Within r2SCAN+D4, FeB-type YPt is found to have a lattice parameter a of 7.042 angstrom, a unit cell dimension b of 4.485 angstrom and a lattice parameter c of 5.537 angstrom. Mo5Ge3 in #193 was studied in HSEsol, where its mean atomic volume equals 14.8 Å3/atom.